compound  space group  system  theory  remark  result
IrV$_3$O$_8$  Pmmm  -  r2SCAN+U, with independent particles  -  365 nm k value of the film 1.09; refractive index n of the film at 365 nm 2.79
ScZrPt$_6$  Fm$\bar{3}$m  -  r2SCAN  -  ρ 16.95 g/cc; E$_{coh}$ per atom 6.61 eV per atom; total density of states (TDOS) at E$_F$ 0.416 per eV per atom
ordered Mg$_{0.5}$Zn$_{0.5}$O  P3m1  bands: hse06, direction: fastest, kelvin: 300, field: 300, length: 50, deformation: 0.5  ensemble Monte Carlo (on r2SCAN's valleys corrected by HSE06, with an input set by hand)  with an input chosen by hand  electron drift velocity under an applied field of 300 kV/cm 1.94 10⁷ cm/s; average electron energy at 300 kV/cm 0.151 eV; transient electron drift velocity averaged over the initial 50 nm at 300 kV/cm 1.84 10⁷ cm/s; Monte Carlo electron mobility along the field 320 cm²/(V s)
α-Ga$_4$GeO$_8$  C2/m  temperature: 300  Boltzmann equation in PET-MAD, on a structure that the potential relaxed and DFT didn't  -  off-diagonal fraction κ$_{OD}$/κ$_L$ at 300 K (phonon Boltzmann transport, MLFF) 2.52 %; proportion of heat-carrying phonon scattering due to 4-phonon interactions at 300 K (Peierls-Boltzmann equation, machine-learning force field) 4.7 %; κ-weighted median phonon MFP (MLIP, BTE, 300 K) 50.0 nm; κ$_{ph}$(300 K) along a from Boltzmann transport with a machine-learned force field 9.03 W/m·K; phononic thermal conductivity κ$_{ph}$ parallel to the crystallographic b axis at 300 K from the BTE with a machine learning potential (MLP) 22.33 W/m·K; κ$_L$,c(300 K) from MLIP + phonon BTE 12.83 W/m·K